DFT results

LAK with a full core hole on r²SCAN geometries gives an O atom (of a hydroxyl; neighbours Ga at 1.86 Å (which has 4 O), Zn at 1.97 Å (4 O); H at 1.018 Å; 1.02 Å from the defect) at interstitial H (charge +1; as a hydroxyl; nearest metals Ga at 2.2 Å, Zn at 2.3 Å, Zn at 2.3 Å, Zn at 2.7 Å and Zn at 2.8 Å) in a-In–Ga–Zn–O with cation ratio In:Ga:Zn = 1:3:6 (1 eV broadening, energy scale calibrated to ZnO's measured peak) (remark: not checked against measurements; a learned potential made the glass; includes a lasting rearrangement of the glass) a peak cross-section of the O K-edge absorption (the only peak) of 1.39 Mb.

r²SCAN with half a core hole predicts that an O atom (neighbours Zn at 2.01 Å (which has 4 O), Zn at 2.03 Å (5 O), In at 2.05 Å (4 O), In at 2.25 Å (4 O); 2.44 Å from the defect) at an O vacancy (charge 0; the missing O was bonded to 4 In; nearest metals In at 1.7 Å, In at 1.8 Å, In at 2.5 Å, Zn at 2.9 Å and In at 2.9 Å) in amorphous In-Zn oxide (In:Zn = 1:2) (1 eV broadening, energy scale calibrated to ZnO's measured peak) (remark: not checked against measurements; a learned potential made the glass; includes a lasting rearrangement of the glass) has a peak cross-section of the O K-edge absorption (1st of 4 peaks) of 0.76 Mb, a peak cross-section of the O K-edge absorption (2nd of 4 peaks) of 0.80 Mb, a peak cross-section of the O K-edge absorption (3rd of 4 peaks) of 0.83 Mb and a peak cross-section of the O K-edge absorption (4th of 4 peaks) of 0.71 Mb.

r²SCAN with a full core hole predicts that an O atom (neighbours Zn at 1.81 Å (which has 3 O), Zn at 1.85 Å (4 O), Zn at 1.94 Å (4 O)) in amorphous In-Ga-Zn oxide (In:Ga:Zn = 2:1:3) (defect-free, quenched sample 5, 1 eV broadening, energy scale calibrated to ZnO's measured peak) (remark: not checked against measurements; a learned potential made the glass) has a peak cross-section of the O K-edge absorption (1st of 3 peaks) of 0.90 Mb, a peak cross-section of the O K-edge absorption (2nd of 3 peaks) of 0.90 Mb and a peak cross-section of the O K-edge absorption (3rd of 3 peaks) of 0.62 Mb.

r²SCAN with a full core hole gives an O atom (neighbours Zn at 1.96 Å (which has 4 O), Zn at 2.00 Å (4 O), Zn at 2.01 Å (4 O), In at 2.37 Å (6 O)) in a-InZnO (In:Zn = 1:3) (defect-free, quenched sample 6, 1 eV broadening, energy scale calibrated to ZnO's measured peak) (remark: not checked against measurements; a learned potential made the glass) a peak cross-section of the O K-edge absorption (1st of 3 peaks) of 1.00 Mb, a peak cross-section of the O K-edge absorption (2nd of 3 peaks) of 0.90 Mb and a peak cross-section of the O K-edge absorption (3rd of 3 peaks) of 0.49 Mb.

r²SCAN with half a core hole predicts that an O atom (neighbours Ga at 1.90 Å (which has 4 O), In at 2.15 Å (5 O), In at 2.17 Å (5 O)) in a-In–Ga–Zn–O with cation ratio In:Ga:Zn = 10:1:1 (defect-free, quenched sample 7, 1 eV broadening, energy scale calibrated to ZnO's measured peak) (remark: not checked against measurements; a learned potential made the glass) has a peak cross-section of the O K-edge absorption (1st of 3 peaks) of 1.07 Mb, a peak cross-section of the O K-edge absorption (2nd of 3 peaks) of 1.08 Mb and a peak cross-section of the O K-edge absorption (3rd of 3 peaks) of 0.43 Mb.

LAK with a full core hole on r²SCAN geometries gives an O atom (neighbours Zn at 1.88 Å (which has 4 O), Zn at 1.91 Å (3 O), Zn at 1.93 Å (4 O)) in a-GaZnO (Ga:Zn = 1:2) (defect-free, quenched sample 4, 1 eV broadening, energy scale calibrated to ZnO's measured peak) (remark: not checked against measurements; a learned potential made the glass) a peak cross-section of the O K-edge absorption (1st of 4 peaks) of 1.09 Mb, a peak cross-section of the O K-edge absorption (2nd of 4 peaks) of 0.42 Mb, a peak cross-section of the O K-edge absorption (3rd of 4 peaks) of 0.45 Mb and a peak cross-section of the O K-edge absorption (4th of 4 peaks) of 0.42 Mb.

r²SCAN with a full core hole predicts that an O atom (neighbours Ga at 1.89 Å (which has 5 O), Ga at 1.98 Å (5 O), In at 2.12 Å (5 O)) in amorphous In-Ga oxide (In:Ga = 2:1) (defect-free, quenched sample 6, 1 eV broadening, energy scale calibrated to ZnO's measured peak) (remark: not checked against measurements; a learned potential made the glass) has a peak cross-section of the O K-edge absorption (1st of 2 peaks) of 1.31 Mb and a peak cross-section of the O K-edge absorption (2nd of 2 peaks) of 0.98 Mb.

r²SCAN with a full core hole predicts that an O atom (neighbours Ga at 1.88 Å (which has 4 O), In at 2.03 Å (5 O), In at 2.11 Å (3 O); 3.15 Å from the defect) at an O vacancy (charge 0; the missing O was bonded to 1 In and 2 Ga; nearest metals In at 1.6 Å, Ga at 1.6 Å, Ga at 2.5 Å, Ga at 3.3 Å and Ga at 3.6 Å) in a-InGaZnO4 at a low density of 4.75 g/cm³ (1 eV broadening, energy scale calibrated to ZnO's measured peak) (remark: not checked against measurements; a learned potential made the glass; includes a lasting rearrangement of the glass) has a peak cross-section of the O K-edge absorption (1st of 4 peaks) of 0.94 Mb, a peak cross-section of the O K-edge absorption (2nd of 4 peaks) of 1.06 Mb, a peak cross-section of the O K-edge absorption (3rd of 4 peaks) of 0.50 Mb and a peak cross-section of the O K-edge absorption (4th of 4 peaks) of 0.47 Mb.

r²SCAN with half a core hole gives an O atom (neighbours Ga at 1.83 Å (which has 4 O), Ga at 1.88 Å (4 O), Zn at 2.03 Å (4 O)) in amorphous In-Ga-Zn oxide (In:Ga:Zn = 1:3:2) (defect-free, quenched sample 6, 1 eV broadening, energy scale calibrated to ZnO's measured peak) (remark: not checked against measurements; a learned potential made the glass) a peak cross-section of the O K-edge absorption (1st of 2 peaks) of 1.03 Mb and a peak cross-section of the O K-edge absorption (2nd of 2 peaks) of 1.61 Mb.

r²SCAN with a full core hole gives an O atom (neighbours Ga at 1.82 Å (which has 4 O), Ga at 1.94 Å (3 O), Ga at 1.96 Å (5 O); 2.8 Å from the defect) at an O vacancy (charge 0; the missing O was bonded to 3 Ga; nearest metals Ga at 1.5 Å, Ga at 1.7 Å, Ga at 2.7 Å, Zn at 3.1 Å and Zn at 3.2 Å) in a-GaZnO (Ga:Zn = 1:1) (1 eV broadening, energy scale calibrated to ZnO's measured peak) (remark: not checked against measurements; a learned potential made the glass) a peak cross-section of the O K-edge absorption (1st of 3 peaks) of 1.16 Mb, a peak cross-section of the O K-edge absorption (2nd of 3 peaks) of 0.58 Mb and a peak cross-section of the O K-edge absorption (3rd of 3 peaks) of 0.44 Mb.

LAK with a full core hole on r²SCAN geometries gives the mean spectrum of 8 random O atoms in amorphous In-Ga-Zn oxide (In:Ga:Zn = 2:3:1) (defect-free, quenched sample 7, 1 eV broadening, energy scale calibrated to ZnO's measured peak) (remark: not checked against measurements; a learned potential made the glass) a peak cross-section of the O K-edge absorption (1st of 2 peaks) of 0.96 Mb and a peak cross-section of the O K-edge absorption (2nd of 2 peaks) of 0.87 Mb.

r²SCAN with a full core hole predicts that an O atom (neighbours Ga at 1.88 Å (which has 4 O), Ga at 1.93 Å (4 O), In at 2.12 Å (6 O); 2.1 Å from the defect) at an O vacancy (charge +2; the missing O was bonded to 3 In and 1 Ga; nearest metals Ga at 2.3 Å, In at 2.3 Å, In at 2.4 Å, In at 2.7 Å and Ga at 2.9 Å) in a-InGaO (In:Ga = 1:2) (1 eV broadening, energy scale calibrated to ZnO's measured peak) (remark: not checked against measurements; a learned potential made the glass) has a peak cross-section of the O K-edge absorption (1st of 2 peaks) of 1.27 Mb and a peak cross-section of the O K-edge absorption (2nd of 2 peaks) of 0.83 Mb.

r²SCAN with half a core hole predicts that an O atom (neighbours Ga at 1.82 Å (which has 4 O), Zn at 1.99 Å (4 O), Zn at 2.07 Å (4 O), Zn at 2.10 Å (4 O)) in a-GaZnO (Ga:Zn = 1:5) (defect-free, quenched sample 5, 1 eV broadening, energy scale calibrated to ZnO's measured peak) (remark: not checked against measurements; a learned potential made the glass) has a peak cross-section of the O K-edge absorption (1st of 3 peaks) of 1.44 Mb, a peak cross-section of the O K-edge absorption (2nd of 3 peaks) of 1.08 Mb and a peak cross-section of the O K-edge absorption (3rd of 3 peaks) of 0.55 Mb.

LAK with a full core hole on r²SCAN geometries gives an O atom (neighbours Ga at 1.83 Å (which has 4 O), Zn at 1.97 Å (4 O), In at 2.05 Å (5 O), Zn at 2.42 Å (6 O)) in amorphous In-Ga-Zn oxide (In:Ga:Zn = 3:1:2) (defect-free, quenched sample 6, 1 eV broadening, energy scale calibrated to ZnO's measured peak) (remark: not checked against measurements; a learned potential made the glass) a peak cross-section of the O K-edge absorption (1st of 2 peaks) of 1.11 Mb and a peak cross-section of the O K-edge absorption (2nd of 2 peaks) of 0.62 Mb.

r²SCAN with a full core hole gives an O atom (neighbours Zn at 1.87 Å (which has 3 O), Zn at 1.96 Å (4 O), Zn at 1.97 Å (5 O), In at 2.26 Å (5 O); 2.96 Å from the defect) at an O vacancy (charge +2; the missing O was bonded to 1 Ga and 2 Zn; nearest metals Zn at 2.4 Å, Zn at 2.5 Å, Ga at 3.0 Å, Zn at 3.1 Å and Ga at 3.3 Å) in a-In–Ga–Zn–O with cation ratio In:Ga:Zn = 1:1:2 (1 eV broadening, energy scale calibrated to ZnO's measured peak) (remark: not checked against measurements; a learned potential made the glass) a peak cross-section of the O K-edge absorption (1st of 3 peaks) of 0.97 Mb, a peak cross-section of the O K-edge absorption (2nd of 3 peaks) of 0.51 Mb and a peak cross-section of the O K-edge absorption (3rd of 3 peaks) of 0.58 Mb.

r²SCAN with half a core hole gives the mean spectrum of 64 random O atoms in a-In–Ga–Zn–O with cation ratio In:Ga:Zn = 1:2:1 (defect-free, 1 eV broadening, energy scale calibrated to ZnO's measured peak) (remark: not checked against measurements; a learned potential made the glass) a peak cross-section of the O K-edge absorption (the only peak) of 0.98 Mb.

r²SCAN with a full core hole gives an O atom (neighbours Ga at 1.90 Å (which has 5 O), Zn at 1.97 Å (4 O), In at 2.19 Å (6 O), In at 2.23 Å (6 O)) in a-In–Ga–Zn–O with cation ratio In:Ga:Zn = 3:2:1 (defect-free, quenched sample 8, 1 eV broadening, energy scale calibrated to ZnO's measured peak) (remark: not checked against measurements; a learned potential made the glass) a peak cross-section of the O K-edge absorption (1st of 3 peaks) of 1.43 Mb, a peak cross-section of the O K-edge absorption (2nd of 3 peaks) of 0.84 Mb and a peak cross-section of the O K-edge absorption (3rd of 3 peaks) of 0.66 Mb.

LAK with a full core hole on r²SCAN geometries predicts that an O atom (of a hydroxyl; neighbours Zn at 2.01 Å (which has 4 O), Ga at 2.01 Å (5 O); H at 0.966 Å; 0.97 Å from the defect) at interstitial H (charge +1; as a hydroxyl; nearest metals Ga at 2.4 Å, Ga at 2.4 Å, Zn at 2.4 Å, Ga at 2.8 Å and Zn at 3.1 Å) in a-In–Ga–Zn–O with cation ratio In:Ga:Zn = 1:4:1 (1 eV broadening, energy scale calibrated to ZnO's measured peak) (remark: not checked against measurements; a learned potential made the glass) has a peak cross-section of the O K-edge absorption (1st of 3 peaks) of 1.72 Mb, a peak cross-section of the O K-edge absorption (2nd of 3 peaks) of 0.59 Mb and a peak cross-section of the O K-edge absorption (3rd of 3 peaks) of 0.68 Mb.

LAK with a full core hole on r²SCAN geometries gives an O atom (neighbours Ga at 1.91 Å (which has 4 O), Zn at 2.02 Å (4 O), Zn at 2.05 Å (4 O), In at 2.15 Å (5 O)) in a-In–Ga–Zn–O with cation ratio In:Ga:Zn = 2:2:1 (defect-free, quenched sample 8, 1 eV broadening, energy scale calibrated to ZnO's measured peak) (remark: not checked against measurements; a learned potential made the glass) a peak cross-section of the O K-edge absorption (1st of 4 peaks) of 1.12 Mb, a peak cross-section of the O K-edge absorption (2nd of 4 peaks) of 0.77 Mb, a peak cross-section of the O K-edge absorption (3rd of 4 peaks) of 0.59 Mb and a peak cross-section of the O K-edge absorption (4th of 4 peaks) of 0.39 Mb.

LAK with a full core hole on r²SCAN geometries gives an O atom (neighbours In at 2.07 Å (which has 5 O), In at 2.13 Å (5 O), In at 2.13 Å (5 O), In at 2.22 Å (5 O)) in a-InZnO (In:Zn = 5:1) (defect-free, quenched sample 7, 1 eV broadening, energy scale calibrated to ZnO's measured peak) (remark: not checked against measurements; a learned potential made the glass) a peak cross-section of the O K-edge absorption (1st of 3 peaks) of 0.97 Mb, a peak cross-section of the O K-edge absorption (2nd of 3 peaks) of 0.66 Mb and a peak cross-section of the O K-edge absorption (3rd of 3 peaks) of 0.77 Mb.

r²SCAN with half a core hole gives an O atom (neighbours Ga at 1.88 Å (which has 4 O), Ga at 1.89 Å (4 O), Ga at 1.91 Å (4 O)) in a-GaZnO (Ga:Zn = 5:1) (defect-free, quenched sample 5, 1 eV broadening, energy scale calibrated to ZnO's measured peak) (remark: not checked against measurements; a learned potential made the glass) a peak cross-section of the O K-edge absorption (1st of 3 peaks) of 1.46 Mb, a peak cross-section of the O K-edge absorption (2nd of 3 peaks) of 1.23 Mb and a peak cross-section of the O K-edge absorption (3rd of 3 peaks) of 0.40 Mb.

r²SCAN with half a core hole gives an O atom (neighbours Ga at 1.85 Å (which has 4 O), Zn at 1.97 Å (4 O), Zn at 2.10 Å (4 O), In at 2.24 Å (6 O); 3.59 Å from the defect) at an O vacancy (charge 0; the missing O was bonded to 2 In and 2 Zn; nearest metals In at 1.8 Å, In at 1.9 Å, Zn at 2.0 Å, Zn at 2.6 Å and Ga at 3.7 Å) in a-In–Ga–Zn–O with cation ratio In:Ga:Zn = 5:1:6 (1 eV broadening, energy scale calibrated to ZnO's measured peak) (remark: not checked against measurements; a learned potential made the glass) a peak cross-section of the O K-edge absorption (1st of 3 peaks) of 1.12 Mb, a peak cross-section of the O K-edge absorption (2nd of 3 peaks) of 1.29 Mb and a peak cross-section of the O K-edge absorption (3rd of 3 peaks) of 0.41 Mb.

LAK with a full core hole on r²SCAN geometries gives an O atom (neighbours In at 2.16 Å (which has 6 O), In at 2.19 Å (6 O), In at 2.20 Å (6 O), In at 2.39 Å (5 O)) in a-InZnO (In:Zn = 2:1) (defect-free, quenched sample 5, 1 eV broadening, energy scale calibrated to ZnO's measured peak) (remark: not checked against measurements; a learned potential made the glass) a peak cross-section of the O K-edge absorption (1st of 3 peaks) of 0.83 Mb, a peak cross-section of the O K-edge absorption (2nd of 3 peaks) of 0.78 Mb and a peak cross-section of the O K-edge absorption (3rd of 3 peaks) of 0.51 Mb.

r²SCAN with a full core hole gives an O atom (neighbours Ga at 1.79 Å (which has 4 O), Ga at 1.86 Å (5 O), Ga at 1.95 Å (5 O)) in non-crystalline Ga2O3 (defect-free, quenched sample 8, 1 eV broadening, energy scale calibrated to ZnO's measured peak) (remark: not checked against measurements; a learned potential made the glass) a peak cross-section of the O K-edge absorption (1st of 3 peaks) of 0.98 Mb, a peak cross-section of the O K-edge absorption (2nd of 3 peaks) of 1.15 Mb and a peak cross-section of the O K-edge absorption (3rd of 3 peaks) of 0.41 Mb.